Simulation summary

With r2SCAN+rVV10, we obtain for Ga₂SnTe (112) in I-42d a surface energy of 0.7 J/m².
With r2SCAN, of the electrons alone, at long wavelengths, we obtain for hexagonal La₂O₃ in P-3m1 a birefringence of 0.028 and a refractive index of 2.110. Experiment gives it a refractive index of 2.03 (at 589 nm).